Calculated properties

With HSE03, we obtain for Mn2PBr (space group P3m1) (at the lattice parameters of Mn2PI) a largest local spin magnetic moment μ_spin of 4.109 μB.

Experiment gives unstrained PbBr2 (Pnma) a band gap of 4.23 eV (from exciton spectrum). Calculations on PbBr2 (space group P4_2/mnm) (biaxial ε∥ = +1%, (001) plane) with PBE yield a theoretical band gap Eg of 2.40 eV.

In the lab, GaTi3 (P63/mmc) shows a = 5.75, c = 4.636 Å (α2, D0_19). Calculations on alpha2-GaTi3 with r²SCAN yield a D_calc of 5.475 g/cc, an average nearest-neighbor distance of 2.785 Å, a lattice parameter along the a axis of 5.687 Å, a c of 4.620 Å and an average distance from the Ga site to its 12 nearest neighbors of 2.828 Å.

Calculations on Sn2Ag3Ta3 (space group P4mm) with PET-OMat-S (machine-learned potential) yield an elastic stiffness constant C44 of 37.70 GPa.